With HSE06+D3(BJ), we obtain for a neutral bromine vacancy in tetragonal BrIO2Y2 (P4mm, tetragonal) (48-atom cell, from the pure elements) (remark: doubtful: it includes the strain energy of another functional's geometry) an energy of formation of 4.82 eV.